short-circuited TiC(001)/BaTiO3(001)/TiC(001) heterostructure with BaTiO3 in the tetragonal P4mm phase, 17 cation planes thick, ending in TiO2, rock-salt TiC strained to fit the film, abrupt single-domain model, at the interface that the polarization points away from by r2SCAN+rVV10 (remark: not checked against measurements; the electrode is strained by up to 8.2%) -> surface density of atomic contacts between the film's titanium and the electrode's titanium 25.4 per nm², length of the closest film–electrode Ti···Ti contact 2.97 Å, average Ti(film)–Ti(electrode) contact distance 2.97 Å